Calculations on the gas-phase ion-pair formation e⁻ + AsH2Me → AsH2⁻ + CH3⁺ + e⁻ with ωB97M-V//ωB97X-D3(BJ) (remark: not checked against measurements) yield a thermochemical threshold energy at 0 K of 11.19 eV.
Calculations on the gas-phase dissociative ionization e⁻ + TiCp(NMe2)3 → TiCp(NMe2)2 + NMe2⁺ + 2 e⁻ with r²SCAN-D4//ωB97X-D3(BJ) (remark: not checked against measurements; a ground state's spin is unsure; the ion is taken intact, though it has a lower isomer) yield a thermochemical threshold energy at 0 K of 11.37 eV.
Calculations on the gas-phase electron-impact dissociative ionization e + Ta(SH)$_{5}$ → Ta(SH)$_{4}$⁺ + SH + 2e with r²SCAN-D4//ωB97X-D3(BJ) (remark: not checked against measurements) yield a thermochemical threshold energy at 0 K of 9.31 eV.
With CCSD(T)//ωB97X-D3(BJ), we obtain for the gas-phase DEA reaction GeBrI$_{2}$ + e⁻ → GeI$_{2}$⁻ + Br (remark: not checked against measurements) a thermochemical threshold energy at 0 K of -0.29 eV.
With ωB97M-V//ωB97X-D3(BJ), we obtain for the gas-phase dissociative ionization e⁻ + Ru(CO)3(PMe3) → Ru(CO)2(PMe3)⁺ + CO + 2 e⁻ (remark: not checked against measurements; far from the other functionals) a thermochemical threshold energy at 0 K of 7.83 eV.
Calculations on the gas-phase dissociative electron attachment e⁻ + BHMe → BMe + H⁻ with B2GP-PLYP-D3(BJ)//ωB97X-D3(BJ) (remark: not checked against measurements) yield a thermochemical threshold energy at 0 K of 2.70 eV.
With ωB97M-V//ωB97X-D3(BJ), we obtain for the gas-phase dissociative ionization e⁻ + RuMeCl2 → RuCl2 + CH3⁺ + 2 e⁻ (remark: not checked against measurements) a thermochemical threshold energy at 0 K of 11.58 eV.
With CCSD(T)//ωB97X-D3(BJ), we obtain for dissociative electron ionisation of an isolated AsO$_{2}$F molecule into AsOF⁺, atomic oxygen and 2 outgoing electrons (remark: not checked against measurements) a thermochemical threshold energy at 0 K of 14.19 eV.
With CCSD(T)//ωB97X-D3(BJ), we obtain for the gas-phase dissociative ionization e⁻ + ZnMe(OH) → Zn(OH)⁺ + CH3 + 2 e⁻ (remark: not checked against measurements) a thermochemical threshold energy at 0 K of 11.93 eV.
Calculations on the gas-phase dissociative ionization e⁻ + GeCl2(NHMe2) → GeCl(NHMe2)⁺ + Cl + 2 e⁻ with B2GP-PLYP-D3(BJ)//ωB97X-D3(BJ) (remark: not checked against measurements) yield a thermochemical threshold energy at 0 K of 10.15 eV.
Calculations on the gas-phase ion-pair formation e⁻ + BMeBr → BBr⁻ + CH3⁺ + e⁻ with ωB97M-V//ωB97X-D3(BJ) (remark: not checked against measurements) yield a thermochemical threshold energy at 0 K of 12.40 eV.
Calculations on the gas-phase dissociative electron attachment e⁻ + ZnCl(Me-amd) → ZnCl + Me-amd⁻ (Me-amd: N,N'-dimethylacetamidinato) with r²SCAN-D4//ωB97X-D3(BJ) (remark: not checked against measurements) yield a thermochemical threshold energy at 0 K of 1.94 eV.
With PBE0-D3(BJ)//ωB97X-D3(BJ), we obtain for the gas-phase dissociative ionization e⁻ + InH2(iPr) → InH2⁺ + iPr + 2 e⁻ (remark: not checked against measurements) a thermochemical threshold energy at 0 K of 8.86 eV.
With CCSD(T)//ωB97X-D3(BJ), we obtain for electron-attachment-induced dissociation of gaseous AgI into I⁻ and a neutral silver atom (remark: not checked against measurements) a thermochemical threshold energy at 0 K of -0.59 eV.
Calculations on the gas-phase dissociative electron attachment e⁻ + AsH2Ph → AsHPh⁻ + H with PBE0-D3(BJ)//ωB97X-D3(BJ) (remark: not checked against measurements) yield a thermochemical threshold energy at 0 K of 1.47 eV.
With r²SCAN-D4//ωB97X-D3(BJ), we obtain for the gas-phase dissociative ionization e⁻ + Hf(OMe)4(NHMe2) → Hf(OMe)3(NHMe2)⁺ + OCH3 + 2 e⁻ (remark: not checked against measurements) a thermochemical threshold energy at 0 K of 8.90 eV.